Task: estimate the r²SCAN result for Bi3O4F [R-3m].
Answer: distance to the next valence band 0.40 eV

Task: estimate the r²SCAN result for BaCrO4 [Pnma].
Answer: distance to the next valence band 0.00 eV

Task: estimate the r²SCAN+rVV10 result for Rb2ThI4Cl2 [C2/m, no. 12].
Answer: distance to the next valence band 0.01 eV

Q: What does r²SCAN give for Cd2SiF8 [C2/m, no. 12]?
A: The distance to the next valence band is 0.05 eV.

Q: What does r²SCAN give for Rb2PbCeO4 [P2/m, no. 10]?
A: The distance to the next valence band is 1.04 eV.

Q: What does r²SCAN+rVV10 give for ZnGa2Te4 [P-42m]?
A: The distance to the next valence band is 0.00 eV.

Task: estimate the r²SCAN result for Ag3AuS2 [I4_132, no. 214].
Answer: distance to the next valence band 0.00 eV

Task: estimate the r²SCAN+rVV10 result for PbAc2I2 [R-3m, no. 166].
Answer: distance to the next valence band 0.00 eV